Computed values

Within r²SCAN, AgS (#216) (remark: doubtful: it includes the strain energy of another functional's geometry) is found to have a ΔH$_f$ of 0.11 eV atom⁻¹. Within PET-OMat-S (machine-learned potential), Tl3AsSe3 (R3m) is found to have a ΔH$_f$ of -0.32 eV atom⁻¹. Ti$_2$SrBaO$_6$ (#225) was studied in RPBE, where its ΔH$_f$ equals -2.92 eV atom⁻¹. ZrSrSi$_2$ (#38) was studied in MACE-MPA-0 (machine-learned potential), where its ΔH$_f$ equals -0.42 eV atom⁻¹. GeSb$_2$Se$_4$ (#119) was studied in LDA, where its ΔH$_f$ equals -0.16 eV atom⁻¹. HfSi$_2$N$_4$ (#122) was studied in SevenNet-0 (machine-learned potential), where its ΔH$_f$ equals -1.19 eV atom⁻¹. Within SevenNet-0 (machine-learned potential), GaAuCs$_2$Cl$_6$ (#225) is found to have a ΔH$_f$ of -1.31 eV atom⁻¹. GaSc$_2$N$_3$ (#164) was studied in PBE, where its ΔH$_f$ equals -1.25 eV atom⁻¹. EuRu4P2 (P42/mnm) was studied in PBE+U, where its ΔH$_f$ equals -0.53 eV atom⁻¹. Within PBE+D3(BJ), Al$_2$SeS (#186) is found to have a ΔH$_f$ of -0.78 eV atom⁻¹. Bi$_2$TaK$_3$O$_9$ (#123) was studied in PBEsol, where its ΔH$_f$ equals -1.68 eV atom⁻¹. AlGa$_5$N$_6$ (#146) was studied in PBEsol, where its ΔH$_f$ equals -0.77 eV atom⁻¹. AlP (#187) was studied in r²SCAN, where its ΔH$_f$ equals -0.14 eV atom⁻¹. Measurements on AlP (F-43m) find a formation enthalpy of -0.8628 eV/atom (single crystal, 298 K). ScTe (#216) was studied in PET-OMAD-S (machine-learned potential), where its ΔH$_f$ equals -0.74 eV atom⁻¹. Within MACE-MPA-0 (machine-learned potential), Pt$_3$CoGe$_2$Si$_2$ (#6) is found to have a ΔH$_f$ of -0.54 eV atom⁻¹. Within r²SCAN, NbHf$_3$O$_8$ (#121) is found to have a ΔH$_f$ of -3.44 eV atom⁻¹. Within rSCAN, SnSiO4 (P63) (remark: doubtful: it includes the strain energy of another functional's geometry) is found to have a ΔH$_f$ of -2.24 eV atom⁻¹. Within PBEsol, GeSn$_8$C (#44) is found to have a ΔH$_f$ of 0.35 eV atom⁻¹. Within PBEsol, Al$_5$In$_3$As$_8$ (#156) is found to have a ΔH$_f$ of -0.32 eV atom⁻¹. Within r2SCAN+rVV10, MgZnO2 (R3m) (remark: doubtful: it includes the strain energy of another functional's geometry) is found to have a ΔH$_f$ of -2.30 eV atom⁻¹. Cd$_4$AgAuLi$_2$ (#160) was studied in PET-OMAD-S (machine-learned potential), where its ΔH$_f$ equals -0.24 eV atom⁻¹. PbSi$_2$Ge$_3$ (#119) was studied in MACE-MPA-0 (machine-learned potential), where its ΔH$_f$ equals 0.16 eV atom⁻¹. NbTaC$_2$ (#51) was studied in revPBE (remark: doubtful: it includes the strain energy of another functional's geometry), where its ΔH$_f$ equals -0.51 eV atom⁻¹. Within PBE, V$_3$Zr$_2$N$_5$ (#166) is found to have a ΔH$_f$ of -1.21 eV atom⁻¹. SnIn$_2$Au$_3$ (#12) was studied in WC (remark: doubtful: it relaxed to a cell whose proportions differ from the given one's by over 8%), where its ΔH$_f$ equals -0.08 eV atom⁻¹. Within PBE, GaAu$_3$Ag$_3$Sb (#160) is found to have a ΔH$_f$ of 0.02 eV atom⁻¹. SnZrGe$_2$O$_8$ (#65) was studied in SevenNet-0 (machine-learned potential), where its ΔH$_f$ equals -2.02 eV atom⁻¹. GaBN$_2$ (#156) was studied in PET-OMAD-S (machine-learned potential), where its ΔH$_f$ equals -0.58 eV atom⁻¹. Within PBEsol, Rb$_3$CsSe$_6$ (#8) is found to have a ΔH$_f$ of -0.81 eV atom⁻¹. Within AM05, theta-TaN (#187) (remark: doubtful: it includes the strain energy of another functional's geometry) is found to have a ΔH$_f$ of -1.45 eV atom⁻¹. Experimentally, TaN (phase not stated) has a formation enthalpy of -58.2 kcal/mol (298 K). Within r²SCAN, NiSi2 (Fm-3m) is found to have a ΔH$_f$ of -0.35 eV atom⁻¹. In experiments on it, the formation enthalpy is -86.5 kJ/mol (298 K). Fe6AlBiN2 (Fm-3m) was studied in PET-OMat-S (machine-learned potential), where its ΔH$_f$ equals 0.02 eV atom⁻¹.